Calculations on neutral antisite Ga on the Al sublattice (GaAl) (site 1 of 2) in Ga2Al3P5 (Imm2, #44) (30-atom cell, from the pure elements) with GGA-PBE (remark: doubtful: it includes the strain energy of another functional's geometry) yield a formation energy of 0.41 eV.

Calculations on substitutional Tl on the Sn site (TlSn) (site 1 of 3) in Sn3Ge5 (P3m1, #156) (1 in 12) with GGA-PBEsol yield a unit-cell edge length a of 4.239 angstrom, a lattice constant c of 13.95 angstrom, an average distance from the dopant site to its 4 nearest neighbors of 2.626 angstrom and a lattice volume change on a per-atom basis of 0.064 %.

Calculations on Ta2N(10-10) surface (P-3m1, #164) (5.4 Å film) with DFT-LDA yield a N(E) within ~0.2 eV of E_F of 0.988 states/eV per atom.

With GGA-PBE, we obtain for substitutional Zn on the Ga site (ZnGa) (site 1 of 3) in InGa6YN8 (P-42m, #111) (1 in 12) a unit-cell edge length a of 4.687 angstrom, a lattice constant c of 9.513 angstrom, an average distance from the dopant site to its 4 nearest neighbors of 2.072 angstrom and a lattice volume change on a per-atom basis of 0.336 %.

Calculations on La2ReO5 (P4/n, #85) with r²SCAN yield a theoretical electronic gap between occupied and empty levels of 1.180 eV.

With HSE06@PBE, we obtain for Ag2TaNbO6 (R-3) a theoretical largest spacing between adjacent energy levels near the Fermi level of 3.418 eV and a theoretical electronic gap between occupied and empty levels of 3.418 eV.

With GGA-PBE, we obtain for CaMgSi(001) surface (Pnma, #62) (4.1 Å film) an EA of 2.14 eV.

With GGA-PBE, we obtain for TiSe(001) surface (Pnma, #62) (12.5 Å film) a work function φ of 3.97 eV.

Calculations on a neutral O vacancy (site 4 of 4) in Li3Ti8O16 (P-4m2) (27-atom cell) with GGA-PBEsol yield a N(E) within ~0.4 eV of E_F of 0.370 states/eV per atom.

With RPBE, we obtain for a neutral Ga vacancy defect (VGa) (site 2 of 2) in MnGa2S4 (I-4, #82) (35-atom cell) a net μ_spin per cell of 22 μB and a largest atomic spin magnetic moment of 4.474 μB.

Calculations on a neutral Se vacancy defect (VSe) in ZnHgSeTe (Pmm2, #25) (under +0.5% of biaxial strain in the (100) plane ({100} on the underlying tetragonal axes), 32-atom cell, from the pure elements) with GGA-PBE yield a formation energy of 1.83 eV.

Calculations on a neutral Si vacancy defect (VSi) in HfSiC2 (Cmc21, #36) (under +1.5% of biaxial strain in the (10-10) plane (on the ordered crystal's own axes), 32-atom cell, from the pure elements) with r²SCAN+D3(BJ) (remark: doubtful: it includes the strain energy of another functional's geometry) yield a formation energy of 4.96 eV.

Calculations on substitutional B on the Be site (BBe) in NaBeSb (P63/mmc, #194) (under -1.6% of biaxial strain in the (0001) plane, 1 in 8) with GGA-PBEsol yield a unit-cell edge length a of 4.074 angstrom, a lattice constant c of 9.286 angstrom, an average distance from the dopant site to its 3 nearest neighbors of 2.277 angstrom and a lattice volume change on a per-atom basis of 0.656 %.

Calculations on WPt (Pmma, #51) with r²SCAN yield a N(E) within ~0.2 eV of E_F of 0.590 states/eV per atom and an avg. Fermi velocity v_F of 4.313 10⁵ m/s.

With GGA-PBEsol, we obtain for LaTiSi2(100) surface (Pmn21, #31) (9.3 Å film) a N(E) within ~0.2 eV of E_F of 0.764 states/eV per atom.

Calculations on neutral F in an interstitial position (F_i) in wurtzite CdS (36-atom cell, Cd-rich) with revPBE+D3(BJ) (remark: doubtful: it includes the strain energy of another functional's geometry) yield a formation energy of -1.13 eV.

With GGA-PBE, we obtain for the (001) surface of NiCu5 (P2/m) (12.5 Å film) a surface energy γ of 1.33 J/m².

With GGA-PBEsol, we obtain for a neutral Nb vacancy defect (VNb) in NbMo2CN2 (P-6m2, #187) (24-atom cell) a N(E) within ~0.4 eV of E_F of 0.304 states/eV per atom.

Calculations on K3NaAu8 (P3m1, #156) with GGA-PBE yield a volume of 23.0 Å³/atom.

Calculations on ScGaAlN3 (P3m1, #156) with GGA-PBE yield a bulk modulus B of 161 GPa.

Calculations on a sheet of SnPtS4 (P2/m) (2 layers) with PET-OMAD-S+D3(BJ) (machine-learned potential) yield a cleaving energy of 0.68 J/m².

With PET-OMat-S (machine-learned potential), we obtain for Pb5S4Te(11-20) surface (R-3m, #166) (4.3 Å film) a surface energy γ of 0.17 J/m².

Calculations on GaAl2As3(010) surface (Imm2, #44) (12.1 Å film) with GGA-PBE yield an EA of 4.08 eV.

Calculations on RbSn4P3O12 (F-43c, #219) with GGA-PBEsol (remark: doubtful: the result may have an error that comes from the set-up or the analysis) yield a conduction-band effective mass of 1.24 mₑ.